{"formula": "tetragonal La3Th2Ti2N8", "sg": "I4/mmm", "xc": "DFT-r2SCAN", "E_form [eV atom⁻¹]": -1.68}
{"formula": "V3Ni9Cu4", "sg": "P21/m", "xc": "DFT-r2SCAN", "E_form [eV atom⁻¹]": -0.14}
{"formula": "monoclinic Ba8GdZrTi5TaO24", "sg": "Cm", "xc": "DFT-r2SCAN", "E_form [eV atom⁻¹]": -3.42}
{"formula": "hexagonal Sr5V3O13", "sg": "P63/m", "xc": "r2SCAN+U", "E_form [eV atom⁻¹]": -2.98}
{"formula": "cubic Ca2BeWO6", "sg": "Fm-3m", "xc": "DFT-r2SCAN", "E_form [eV atom⁻¹]": -2.81}
{"formula": "orthorhombic K12SiTe3F10", "sg": "Pmmm", "xc": "DFT-HSE06", "E_form [eV atom⁻¹]": -2.39}
{"formula": "tetragonal Lu2UHfO8", "sg": "I-4", "xc": "DFT-HSE06", "E_form [eV atom⁻¹]": -3.54}
{"formula": "monoclinic SrLaMgAsO6", "sg": "P21/m", "case": "non-spin-polarized", "xc": "DFT-r2SCAN", "E_form [eV atom⁻¹]": -2.83}
{"formula": "orthorhombic Rb2LaPd5As2", "sg": "Cmcm", "xc": "DFT-r2SCAN", "E_form [eV atom⁻¹]": -0.68}
{"formula": "tetragonal SrLa3AlN3", "sg": "I4mm", "xc": "DFT-r2SCAN", "E_form [eV atom⁻¹]": -1.17}
{"formula": "tetragonal Ni3Be2", "sg": "I4/mmm", "xc": "DFT-r2SCAN", "E_form [eV atom⁻¹]": -0.36}
{"formula": "tetragonal Ta4WMo2As2", "sg": "I4/mmm", "xc": "r2SCAN+rVV10", "E_form [eV atom⁻¹]": -0.30}
{"formula": "high-pressure clinoenstatite (MgSiO3)", "xc": "DFT-r2SCAN", "E_form [eV atom⁻¹]": -3.06, "experiment": "MgSiO3 (enstatite, Pbca): formation enthalpy -1548.9 kJ/mol, or -3.2107 eV/atom (298 K)"}
{"formula": "hexagonal NaU2N3", "sg": "P63/mmc", "xc": "DFT-r2SCAN", "E_form [eV atom⁻¹]": -1.26}
{"formula": "tetragonal Rb4Ir4Pt4Ge3SiAs4", "sg": "P4mm", "xc": "DFT-r2SCAN", "E_form [eV atom⁻¹]": -0.52}
{"formula": "hexagonal Re2PtN", "sg": "P-6m2", "xc": "DFT-r2SCAN", "E_form [eV atom⁻¹]": 0.13}
{"formula": "monoclinic LiAl5Sb4Te2", "sg": "C2", "xc": "DFT-r2SCAN", "E_form [eV atom⁻¹]": -0.43}
{"formula": "monoclinic Nb24As17S10", "sg": "Cm", "xc": "DFT-r2SCAN", "E_form [eV atom⁻¹]": -0.91}
{"formula": "Mg6Pd5HfBr36", "sg": "P321", "xc": "DFT-r2SCAN", "E_form [eV atom⁻¹]": -0.98}
{"formula": "tetragonal FrAl2SbTe2", "sg": "P-4m2", "xc": "r2SCAN+D4", "E_form [eV atom⁻¹]": -0.68}
{"formula": "NiAs2O4", "sg": "P42/mbc", "xc": "r2SCAN+U", "E_form [eV atom⁻¹]": -1.36}
{"formula": "orthorhombic Si5O4N4", "sg": "Pmc21", "xc": "DFT-r2SCAN", "E_form [eV atom⁻¹]": -2.10}
{"formula": "HfGeBi", "sg": "P4/nmm", "xc": "DFT-r2SCAN", "E_form [eV atom⁻¹]": -0.32}
{"formula": "monoclinic MgWO4·H2O", "sg": "P21/c", "xc": "DFT-r2SCAN", "E_form [eV atom⁻¹]": -2.09}
{"formula": "orthorhombic MoRe2B", "sg": "Cmcm", "xc": "DFT-PBEsol", "E_form [eV atom⁻¹]": -0.28}
{"formula": "monoclinic NbRh4Ga3", "sg": "C2/m", "xc": "DFT-r2SCAN", "E_form [eV atom⁻¹]": -0.63}
{"formula": "cubic NiGaSi", "sg": "F-43m", "xc": "DFT-r2SCAN", "E_form [eV atom⁻¹]": -0.35}
{"formula": "Ba3MgTiWO9", "sg": "P63mc", "xc": "DFT-r2SCAN", "E_form [eV atom⁻¹]": -3.13}
{"formula": "calcite-type InBO3", "xc": "DFT-HSE06", "E_form [eV atom⁻¹]": -2.14}
{"formula": "cubic Sr8Al12SbO24I", "sg": "P-43m", "xc": "DFT-r2SCAN", "E_form [eV atom⁻¹]": -3.19}
{"formula": "W5Re2O22", "sg": "P-1", "xc": "r2SCAN+U+rVV10", "E_form [eV atom⁻¹]": -2.00}
{"formula": "monoclinic La3AgSb2Te2", "sg": "Cc", "xc": "r2SCAN+rVV10", "E_form [eV atom⁻¹]": -1.40}